Computed values

monoclinic Ag<sub>3</sub>AuHg<sub>4</sub>Te<sub>4</sub>I<sub>4</sub> (Pm)
functional: GGA-PBEsol
mean Ag–neighbor distance (5 nearest neighbors): 2.848 angstrom
mean Au–neighbor distance (5 nearest neighbors): 2.905 angstrom